Computed values

a-InGaZnO4 cooled at a rate of 270 × 10¹² K/s, O atom (bonded to 1 In and 3 Zn at 2.01 to 2.19 Å), no defects, quench #5 | r²SCAN with semicore states (remark: such values missed their lab check; a learned potential made the glass) | quadrupole coupling C_Q of ¹⁷O: -2.15 MHz